Simulation summary

[DFT-PBE] HfZr₂TiSe₈ in P4̄2m: calculated smallest direct gap = 0.283 eV
[DFT-r2SCAN] InAlO₃ in P6₃/mmc, -1.5% biaxial strain in the (0001) plane: lattice constant a = 3.204 Å, lattice constant c = 12.04 Å, density = 5.889 g/cm³, mean distance to the nearest neighbour = 1.928 Å, shortest distance from O to its first shell of neighbours = 1.850 Å, longest distance from O to its first shell of neighbours = 1.890 Å
[DFT-r2SCAN] LaH₂F in P6/mmm: static dielectric constant = 13.2
[HSE06@PBE] Pb₂ZrSnO₆ in Amm2, +2% biaxial strain in the (001) plane, other dimensions held: calculated band gap = 3.33 eV
[MACE-MPA-0 (machine-learned potential)] ZrTi₃Si₃Ge in Pm, +1.2% biaxial strain in the (001) plane: energy relative to the unstrained cell = 3.332 meV/atom, mean in-plane stress, positive in tension = 2.795 GPa
[DFT-PBEsol] FePtNi₂ in Pmm2, -0.75% uniaxial strain along [100]: longest distance from Fe to its first shell of neighbours = 2.654 Å, mean transverse strain = 0.278 %
[SCAN] BaPbTi₂O₆ in P4/mmm: calculated band gap = 2.29 eV
[AM05] Co₂Pt₃PdSi₃ in Amm2: net magnetic moment = 0.23 μB/atom
[DFT-r2SCAN] WNbS₃Se, freestanding sheet, +0.75% uniaxial strain in its plane, at right angles to a shortest lattice vector (remark: doubtful): work function = 6.00 eV
[MACE-MPA-0 (machine-learned potential)] AlB5P6 in Amm2 (remark: doubtful: it includes the strain energy of another functional's geometry): formation energy = 0.09 eV/atom
[DFT-PBE] HfZr3C2N2 in Cm, +1.5% biaxial strain in the (100) plane: longest distance from Zr to its first shell of neighbours = 2.372 Å, strain normal to the (100) plane = -0.890 %
[vdW-DF-C09] ReRh in P4/mmm, +2% uniaxial strain along [110], other dimensions held: calculated band gap = 0.00 eV